Computed values

At the r2SCAN level, a neutral vacant Ga site in tetragonal Hf-V-Ga compound HfV₂Ga₄ [I4/mmm] (28-atom cell) shows a density of electronic states g(E) within roughly 0.4 eV on either side of the Fermi level of 0.528 states/eV per atom.
According to r2SCAN, Na substituting for Co in CoPt3 [Pm-3m] (1 in 8) has a density of electronic states g(E) within roughly 0.4 eV on either side of the Fermi level of 0.802 states/eV per atom, a degree of spin polarisation around EF of -17.74 %, a total spin moment ms of the cell of 20.06 Bohr magnetons and a maximum spin magnetic moment on a single atom of 2.286 Bohr magnetons.
At the TM level, Sn replacing Si in monoclinic Y₄SiAsS₂ [P2/m] (1 in 4) shows a density of electronic states g(E) within roughly 0.4 eV on either side of the Fermi level of 0.245 states/eV per atom.
According to rVV10, In substituting for Zr in ZrTiTe4 [P2/m] (1 in 4) has a density of electronic states g(E) within roughly 0.4 eV on either side of the Fermi level of 0.493 states/eV per atom.
At the r2SCAN level, a neutral Rh-on-Ag antisite defect in tetragonal Rh-Ag-Ga compound Rh₂AgGa₂ [P4/mbm] (30-atom cell) shows a density of electronic states g(E) within roughly 0.4 eV on either side of the Fermi level of 0.418 states/eV per atom.
According to PBEsol, bcc gold has a density of electronic states g(E) within roughly 0.4 eV on either side of the Fermi level of 0.275 states/eV per atom, an elastic stiffness coefficient c11 of 167.1 GPa, an elastic stiffness coefficient c12 of 176.9 GPa and an elastic stiffness coefficient c44 of 71.49 GPa.
At the r2SCAN level, a neutral Ge-on-Zr antisite in Zr2TaGe2 [P4/mbm] (40-atom cell) shows a density of electronic states g(E) within roughly 0.4 eV on either side of the Fermi level of 0.442 states/eV per atom.
According to r2SCAN, a neutral vacant Rh site in tetragonal Sc-Rh-Ga compound ScRhGa₅ [P4/mmm] (28-atom cell) has a density of electronic states g(E) within roughly 0.4 eV on either side of the Fermi level of 0.322 states/eV per atom.
According to PBEsol, HfZr3CN3 [Pm-3m] has a density of electronic states g(E) within roughly 0.4 eV on either side of the Fermi level of 0.302 states/eV per atom.
At the PBEsol level, cubic Mg-Sc-Rh compound MgScRh₄ [F4̄3m] shows a density of electronic states g(E) within roughly 0.4 eV on either side of the Fermi level of 0.872 states/eV per atom.
At the r²SCAN+rVV10 level, cubic indium nickel antimonide (InNiSb) [F4̄3m] (remark: doubtful) shows a density of electronic states g(E) within roughly 0.4 eV on either side of the Fermi level of 0.310 states/eV per atom.
According to optB86b-vdW, a neutral vacant Si site (9-fold site) in hexagonal magnesium rhodium silicide (MgRh₆Si₄) [P6̄m2] (33-atom cell) has a density of electronic states g(E) within roughly 0.4 eV on either side of the Fermi level of 0.546 states/eV per atom.
According to r2SCAN, Mg replacing In in orthorhombic Zr-Zn-In-Al compound ZrZnInAl [Pmmm] (1 in 8) has a density of electronic states g(E) within roughly 0.4 eV on either side of the Fermi level of 0.261 states/eV per atom.
At the r2SCAN level, a neutral Nb-on-Ta antisite (site 1 of 2) in TiTa2NbC4 [R3m] (32-atom cell) shows a density of electronic states g(E) within roughly 0.4 eV on either side of the Fermi level of 0.310 states/eV per atom.
According to TM, a neutral O vacancy in Y3InO [P63/mmc] (30-atom cell) has a density of electronic states g(E) within roughly 0.4 eV on either side of the Fermi level of 0.890 states/eV per atom.
At the TM level, Pt substituting for Ni in ScTiIrNi [F-43m] (1 in 8) shows a density of electronic states g(E) within roughly 0.4 eV on either side of the Fermi level of 0.878 states/eV per atom.
According to r2SCAN, Ir substituting for Co (14-fold site) in Fe6Co3Pt2Ni [P4mm] (8.33% Ir) has a density of electronic states g(E) within roughly 0.4 eV on either side of the Fermi level of 0.650 states/eV per atom, a degree of spin polarisation around EF of -62.53 %, a total spin moment ms of the cell of 101.6 Bohr magnetons and a maximum spin magnetic moment on a single atom of 3.348 Bohr magnetons.
At the HSE06 level, monoclinic Y₄SiPTeSe [P2/m] shows a density of electronic states g(E) within roughly 0.4 eV on either side of the Fermi level of 0.227 states/eV per atom, a polycrystalline shear modulus in the Voigt-Reuss-Hill approximation of 49.34 GPa, a Young's modulus E in the Hill approximation of 121.2 GPa, an alloy formation enthalpy from the P2/m parent compounds Y₄SiPSe₂ and Y₄SiPTe₂ of 15.28 meV atom⁻¹, a ν (Hill average) of 0.229 and a longitudinal sound velocity vl (polycrystalline) of 5.236 km s⁻¹.
According to r2SCAN, a neutral Mo-on-Al antisite defect in cubic W-Mo-Al compound WMo₂Al [Fm3̄m] (32-atom cell) has a density of electronic states g(E) within roughly 0.4 eV on either side of the Fermi level of 0.827 states/eV per atom.
According to r2SCAN, vanadium replacing Ge in hexagonal manganese cobalt germanide (MnCoGe) [P6₃/mmc] (1 in 12) (remark: doubtful) has a density of electronic states g(E) within roughly 0.4 eV on either side of the Fermi level of 0.608 states/eV per atom, a degree of spin polarisation around EF of -18.98 %, a total spin moment ms of the cell of 45.05 Bohr magnetons and a maximum spin magnetic moment on a single atom of 3.352 Bohr magnetons.
According to PBEsol, Si replacing Al in orthorhombic Mo-Ru-Ag-Al compound Mo₅RuAgAl [Pmm2] (1 in 4) has a density of electronic states g(E) within roughly 0.4 eV on either side of the Fermi level of 0.621 states/eV per atom.
According to EV93, a neutral vacant Sc site in tetragonal yttrium scandium telluride (YScTe) [P4/nmm] (24-atom cell) has a density of electronic states g(E) within roughly 0.4 eV on either side of the Fermi level of 0.800 states/eV per atom.
At the HISS level, bcc vanadium metal shows a density of electronic states g(E) within roughly 0.4 eV on either side of the Fermi level of 1.234 states/eV per atom.
According to r²SCAN+SOC, hexagonal Ta-W compound TaW₂ [P6₃/mmc] has a density of electronic states g(E) within roughly 0.4 eV on either side of the Fermi level of 0.732 states/eV per atom.